Computed values

We ran DFT-PBE on a bismuth dopant on a selenium site (Bi_Se) in MoNbS₂Se₂ (P6̄m2) (1 out of 8) and found that its mean density of states in a window of roughly ±0.4 eV centred on EF is 0.308 states/eV per atom.
We ran DFT-PBE on a (101) slab of lanthanum oxytelluride (La₂O₂Te) (I4/mmm) (thickness t = 3.9 Å) and found that its theoretical direct band gap is 1.973 eV.
When Zn₃CdS₂Se₂ (Pm) is calculated with Stillinger-Weber (force field), the incompressibility is 80 GPa.
When a two-dimensional structure of ordered W₀.₅Mo₀.₅O₃ (Pmc2₁) (number of layers: 1) is calculated with DFT-r2SCAN (remark: doubtful), the VBM depth below vacuum is 8.5 eV.
When Pt₆CoNiGe₄Si₄ (Cm) is calculated with PET-OMat-S (machine-learned potential), the G_VRH is 55.86 GPa, the Young's modulus E in the Hill approximation is 149.9 GPa, the maximum zone-centre phonon frequency ω_max of the modelled cell is 414.0 1/cm and the mixing enthalpy with respect to Pm Pt₃NiGe₂Si₂ and Pm Pt₃CoGe₂Si₂ is 0.617 meV atom⁻¹.
When neutral interstitial hydrogen (Hᵢ) in ordered Ga₀.₅In₀.₅N (P3m1) (36-atom simulation cell) is calculated with DFT-PBEsol, the maximum atomic displacement in the host lattice is 0.588 Å.
When a neutral arsenic-on-antimony antisite defect (As_Sb) in ordered AlSb₀.₇₅As₀.₂₅ (P4̄3m) (32-atom simulation cell) is calculated with HSE06@PBE, the theoretical largest gap near EF is 1.442 eV and the theoretical HOMO-LUMO energy gap ΔEHL is 1.442 eV.
When Ca₂ZrTiO₆ (Fm3̄m) is calculated with DFT-r2SCAN, the formation energy is -3.4 eV atom⁻¹.